First-principles data

Calculations on the reaction C6H5S* + H2 → PhSH + H* at a full inhibitor layer of benzenethiol (bound by PhSH → C6H5S* + ½ H2; 2.0 per nm²) on bare tungsten(110) (at a gas pressure of 10 Pa, in a 1.48 nm² simulation cell) with transition-state theory on rev-vdW-DF2//r2SCAN+rVV10 (remark: r2SCAN+rVV10 missed its lab check on layers' densities and losses; a lower path may exist; the loss may only thin the layer; the products lie above the transition state) yield a log10 of the net rate per site in s⁻¹, ignoring competing reactions (150 °C) of -36.7, a log10 of the net rate per site in s⁻¹, ignoring competing reactions (250 °C) of -26.3, a log10 of the net rate per site in s⁻¹, ignoring competing reactions (350 °C) of -20.5 and a log10 of the net rate per site in s⁻¹, ignoring competing reactions (450 °C) of -16.4.
Calculations on the reaction O-H* + Ru(acac)3 → O-Ru(acac)2* + Hacac (Ru(acac)3 = tris(acetylacetonato)ruthenium) at a full inhibitor layer of acetic acid (bound by AcOH + OH* → C2H3O2* + H2O; 3.4 per nm²), less one molecule per cell, on a-SiO₂ with an OH site density of 4.1 sites/nm² (at a gas pressure of 10 Pa, in a 1.45 nm² simulation cell) with transition-state theory on r2SCAN+rVV10 (remark: not checked against measurements; crowded by its periodic images; from a constrained structure, not a true saddle; one patch of a glass that a learned potential made; the slab has a lower form; the top may be a constrained point on the way into the layer; with estimated vibrations) yield a log10 of the rate constant of the reaction from the adsorbed state in s⁻¹ (250 °C) of -5.4.
Calculations on tetraisopropoxohafnium adsorbed on a full inhibitor layer of bis(dimethylamino)dimethylsilane (bound by SiMe2(NMe2)2 + H* → SiC4H12N* + C2H7N; 1.7 per nm²), less one molecule per cell, on a-HfO₂ with an OH site density of 6.7 sites/nm² (surface cell area 1.19 nm²) with optB88-vdW//r2SCAN+rVV10 (remark: not checked against measurements; crowded by its periodic images; includes a rearrangement of the surface; one patch of a glass that a learned potential made) yield a molecular adsorption energy (negative if bound) of -2.12 eV.
With rev-vdW-DF2//r2SCAN+rVV10, we obtain for Mo(CO)6 adsorbed on a full inhibitor layer of trimethoxy(phenyl)silane (bound by SiPh(OMe)3 → SiC8H11O2* + CH3O*; 1.1 per nm²), less one molecule per cell, on bare TiN(100) (1.78 nm² cell) (remark: not checked against measurements; its electronic state is in doubt) a molecular adsorption energy (negative if bound) of -1.44 eV.
With transition-state theory on r2SCAN+rVV10, we obtain for the reaction Mo(CO)3(cht·H)* + H2 → Mo(CO)2(cht·H)(H2)* + CO on Mo(cht)(CO)₃-dosed a-TiO₂, 4.1 OH/nm², i.e. O-H* + Mo(cht)(CO)₃ → O-Mo(CO)₃(cht·H)* (at a gas pressure of 10 Pa, in a 1.46 nm² simulation cell) (remark: not checked against measurements; one patch of a glass that a learned potential made) a Arrhenius activation energy of desorption of the gaseous product (250 °C) of 0.31 eV, a log10 of the prefactor of desorption of the gaseous product in s⁻¹ (250 °C) of 15.4 and a log10 of the rate constant of desorption of the gaseous product in s⁻¹ (250 °C) of 12.5.
With rev-vdW-DF2//r2SCAN+rVV10, we obtain for (cyclopentadienyl)trimethoxohafnium adsorbed on a full inhibitor layer of aniline (bound by aniline → C6H6N* + ½ H2; 5.4 per nm²), less one molecule per cell, on bare copper(111) (surface cell area 1.48 nm²) (remark: not checked against measurements) a molecular adsorption energy (negative if bound) of -0.50 eV.
Calculations on the reaction [C2H2O2]H* + RuO4 → [C2H2O2]ORuO2(OH)* at a full inhibitor layer of acetic acid (bound by AcOH → C2H3O2* + ½ H2; 7.6 per nm²) on bare ruthenium(0001) (at a gas pressure of 10 Pa, in a 1.57 nm² simulation cell) with transition-state theory on r2SCAN+rVV10 (remark: not checked against measurements; each molecule is taken to wait as the bound ion; from a constrained structure, not a true saddle; the adsorbed precursor is ionized, so this holds only at about one per cell; with estimated vibrations) yield a log10 of the prefactor of the reaction from the adsorbed state in s⁻¹ (250 °C) of 10.9 and a log10 of the rate constant of the reaction from the adsorbed state in s⁻¹ (250 °C) of -1.4.
Calculations on the reaction Mo(CO)6 → Mo(CO)6* (between the inhibitors) at a full inhibitor layer of iodoethane (bound by EtI → C2H5* + I*; 2.6 per nm²), less one molecule per cell, on bare molybdenum(110) (at a gas pressure of 10 Pa, in a 1.54 nm² simulation cell) with transition-state theory on r2SCAN+rVV10 (remark: not checked against measurements; from a constrained structure, not a true saddle; the inhibitors move aside, over an unknown barrier; the top is only an upper limit; the top may be a constrained point on the way into the layer; with estimated vibrations) yield a log10 of the net rate per site in s⁻¹, ignoring competing reactions (150 °C) of 4.2, a log10 of the net rate per site in s⁻¹, ignoring competing reactions (250 °C) of 4.2 and a log10 of the net rate per site in s⁻¹, ignoring competing reactions (350 °C) of 4.1.
With transition-state theory on optB88-vdW//r2SCAN+rVV10, we obtain for MoO2Cl2 adsorbed on a full inhibitor layer of butylphosphonic acid (bound by BuPO3H2 → PC4H10O3* + ½ H2; 5.4 per nm²) on bare Co(0001) (1.47 nm² cell, gas at 10 Pa) (remark: not checked against measurements; with estimated vibrations) a log10 of the equilibrium fractional coverage by the intact molecule, ignoring reactions (400 °C) of -9.6.
Calculations on the reaction MoCl5 → MoCl4* + Cl* at a full inhibitor layer of butylphosphonic acid (bound by BuPO3H2 → PC4H10O3* + H*; 2.8 per nm²) on wurtzite CoO(0001) with 5.7 bridging OH per nm² (a model of native cobalt oxide) (surface cell area 1.40 nm²) with rev-vdW-DF2//r2SCAN+rVV10 (remark: not checked against measurements; a product has no bond to the surface, and might desorb; other bonds change too; this method nearly closes the oxide's gap) yield a reaction energy (from the separated reactants to the adsorbed products) of -1.84 eV.
With r2SCAN+rVV10, we obtain for the reaction MoCl5 → MoCl4* + Cl* on amorphous Al₂O₃ surface with 7.2 F atoms per nm² (surface cell area 1.11 nm²) (remark: this method missed its lab check on barriers; includes a rearrangement of the surface; one patch of a glass that a learned potential made; the adsorbed molecule has a nearly broken bond; the saddle may be that of another motion; the slab has a lower form) an activation barrier (from the adsorbed state) of 1.29 eV.
With transition-state theory on optB88-vdW//r2SCAN+rVV10, we obtain for the reaction RuCp2 → Ru(C5H5)* + C5H5* (opening one of the surface's Si-Si bonds; RuCp2 = bis(cyclopentadienyl)ruthenium) on Si(100)-(2×1), with one Cl on each dimer atom (1.18 nm² cell, gas at 10 Pa) (remark: r2SCAN+rVV10 missed its lab check on sticking probabilities; with estimated vibrations) a log10 of the rate constant of the reaction from the adsorbed state in s⁻¹ (250 °C) of -21.7.